Computed values

With HSE06-D3//r²SCAN+rVV10, we obtain for MoO2Cl2 adsorbed at the bare (100) facet of NiO (not dissociated, surface concentration 0.73E14 cm-2) (remark: not checked against measurements; no Hubbard U) an adsorption energy (negative if bound) of -1.89 eV. With r²SCAN+rVV10//rev-vdW-DF2, we obtain for adsorbed MoO2Br2 on Si-terminated Mo3Si(110) carrying 17.7 pre-adsorbed Mo per nm² (cell cross-section 1.35 nm^2) (remark: the same calculation in rev-vdW-DF2 missed its lab check on clean surfaces; it may split as it lands) an adsorption energy (negative if bound) of -8.29 eV.